Re3Se4Cl(001) surface (P-1)
functional: r2SCAN+rVV10
surface energy: 0.19 J/m²

WCoB(001) surface (Pnma), spin-paired calculation
functional: r2SCAN
surface energy: 3.81 J/m²

zinc-blende cadmium monosulfide(100) surface
functional: r2SCAN
surface energy: 0.62 J/m²

LaGaTcO5(121) surface (Pbam)
functional: r2SCAN
surface energy: 1.43 J/m²

Co6GaGe(10-10) surface (P-6m2)
functional: r2SCAN
surface energy: 1.34 J/m²

BiGaO3(100) surface (Pnma)
functional: r2SCAN
surface energy: 0.89 J/m²

chlormanganokalite (potassium hexachloromanganate(II)), (01-12)-oriented surface
functional: r2SCAN+U+rVV10
surface energy: 0.36 J/m²

Ba4Mn2TaSbO11F(001) surface (I4mm)
functional: r2SCAN
surface energy: 1.05 J/m²